{"compound": "bare (-111) surface of monoclinic HfO2", "system": "reaction Hf* + SiF4(g) → [1 Si in Hf's place]* + HfF4(g) at a top Hf atom (originally bonded to 6 O), 1.31 nm² cell", "method": "RPBE//r2SCAN+rVV10", "remark": "not checked against measurements", "reaction energy of the conversion [eV]": 1.51}
{"compound": "unpassivated CaO(100) surface", "system": "reaction Ca* + SiCl4(g) → [1 Si in Ca's place, with 2 Cl adsorbed]* + CaCl2(g) at a top Ca atom (originally bonded to 5 O), 1.37 nm² cell", "method": "ωB97M-V//r2SCAN+rVV10", "remark": "not checked against measurements", "reaction energy of the conversion [eV]": -2.97}
{"compound": "clean amorphous Al2O3 surface", "system": "reaction Al* + BCl3(g) → [1 B in Al's place]* + AlCl3(g) at a top Al atom (originally bonded to 3 O), 1.11 nm² cell", "method": "r2SCAN+rVV10", "remark": "not checked against measurements; one patch of a glass that a learned potential made", "reaction energy of the conversion [eV]": -1.39}
{"compound": "clean β-Ga2O3(010)", "system": "reaction Ga* + BF3(g) → [1 B in Ga's place]* + GaF3(g) at a top Ga atom (originally bonded to 3 O), 1.37 nm² cell", "method": "ωB97M-V//r2SCAN+rVV10", "remark": "not checked against measurements; the surface is metastable, as it has a lower form", "reaction energy of the conversion [eV]": 0.63}
{"compound": "bare wurtzite ZnO(10-10)", "system": "reaction Zn* + NbCl5(g) → [1 Nb in Zn's place, with 3 Cl adsorbed]* + ZnCl2(g) at a top Zn atom (originally bonded to 3 O), 1.34 nm² cell", "method": "RPBE//r2SCAN+rVV10", "remark": "not checked against measurements", "reaction energy of the conversion [eV]": -3.35}
{"compound": "unpassivated NiO(100) surface", "system": "reaction Ni* + Al(CH3)3(g) → [1 Al in Ni's place, with 1 CH3 adsorbed]* + Ni(CH3)2(g) at a top Ni atom (originally bonded to 5 O), 1.38 nm² cell", "method": "r2SCAN+rVV10", "remark": "not checked against measurements; another spin state is close in energy", "reaction energy of the conversion [eV]": -0.37}
{"compound": "unpassivated MgO(100) surface", "system": "reaction Mg* + SiF4(g) → [1 Si in Mg's place, with 2 F adsorbed]* + MgF2(g) at a top Mg atom (originally bonded to 5 O), 1.41 nm² cell", "method": "r2SCAN+rVV10", "remark": "not checked against measurements", "reaction energy of the conversion [eV]": 2.54}
{"compound": "bare r-TiO2(110) (r = rutile)", "system": "reaction Ti* + 2 AlCl3(g) → [2 Al in Ti's place, with 2 Cl adsorbed]* + TiCl4(g) at a top Ti atom (originally bonded to 5 O), 1.15 nm² cell", "method": "HSE06-D3(BJ)//r2SCAN+rVV10", "remark": "not checked against measurements; sensitive to the slab's thickness; the new atom lies far from the old one's site", "reaction energy of the conversion [eV]": -3.36}
{"compound": "In2O3 (bixbyite), (111) surface, no adsorbates", "system": "reaction In* + SiBr4(g) → [1 Si in In's place, with 1 Br adsorbed]* + InBr3(g) at a top In atom (originally bonded to 5 O), 1.78 nm² cell", "method": "r2SCAN+rVV10", "remark": "not checked against measurements", "reaction energy of the conversion [eV]": -2.93}
{"compound": "bare bixbyite Y2O3(111)", "system": "reaction Y* + SiF4(g) → [1 Si in Y's place, with 1 F adsorbed]* + YF3(g) at a top Y atom (originally bonded to 5 O), 1.94 nm² cell", "method": "r2SCAN+rVV10", "remark": "not checked against measurements", "reaction energy of the conversion [eV]": 0.56}
{"compound": "clean (0001)-oriented surface of La2O3 in the hexagonal phase", "system": "reaction La* + SiBr4(g) → [1 Si in La's place, with 1 Br adsorbed]* + LaBr3(g) at a top La atom (originally bonded to 6 O), 1.20 nm² cell", "method": "r2SCAN+rVV10", "remark": "not checked against measurements", "reaction energy of the conversion [eV]": -1.80}
{"compound": "bare (01-12) surface of α-Fe2O3", "system": "reaction Fe* + AlCl3(g) → [1 Al in Fe's place]* + FeCl3(g) at a top Fe atom (originally bonded to 5 O), 1.35 nm² cell", "method": "ωB97M-V//r2SCAN+rVV10", "remark": "not checked against measurements", "reaction energy of the conversion [eV]": -0.65}
{"compound": "bare Cr2O3(01-12)", "system": "reaction Cr* + Al(CH3)3(g) → [1 Al in Cr's place]* + Cr(CH3)3(g) at a top Cr atom (originally bonded to 5 O), 1.32 nm² cell", "method": "rev-vdW-DF2//r2SCAN+rVV10", "remark": "not checked against measurements", "reaction energy of the conversion [eV]": 0.40}
{"compound": "bare (-111) surface of monoclinic ZrO2", "system": "reaction Zr* + NbCl5(g) → [1 Nb in Zr's place, with 1 Cl adsorbed]* + ZrCl4(g) at a top Zr atom (originally bonded to 6 O), 1.33 nm² cell", "method": "RPBE//r2SCAN+rVV10", "remark": "not checked against measurements", "reaction energy of the conversion [eV]": -0.74}
{"compound": "bare r-SnO2(110) (r = rutile)", "system": "reaction Sn* + 2 BF3(g) → [2 B in Sn's place, with 2 F adsorbed]* + SnF4(g) at a top Sn atom (originally bonded to 5 O), 1.29 nm² cell", "method": "rev-vdW-DF2//r2SCAN+rVV10", "remark": "not checked against measurements; sensitive to the slab's thickness; the new atom lies far from the old one's site", "reaction energy of the conversion [eV]": 0.84}
{"compound": "amorphous SiO2 with 1.4 free OH per nm²", "system": "reaction Si* + TaF5(g) → [1 Ta in Si's place, with 1 F adsorbed]* + SiF4(g) at a top Si atom (originally bonded to 4 O), 1.45 nm² cell", "method": "rev-vdW-DF2//r2SCAN+rVV10", "remark": "not checked against measurements; one patch of a glass that a learned potential made; the site is in a strained three-membered ring; the surface is metastable, as it has a lower form", "reaction energy of the conversion [eV]": -1.04}
{"compound": "unpassivated CuO(111) surface", "system": "reaction Cu* + BCl3(g) → [1 B in Cu's place, with 1 Cl adsorbed]* + CuCl2(g) at a top Cu atom (originally bonded to 3 O), 1.39 nm² cell", "method": "HSE06-D3(BJ)//r2SCAN+rVV10", "remark": "not checked against measurements; r2SCAN+rVV10 distorts this crystal's cell", "reaction energy of the conversion [eV]": -1.66}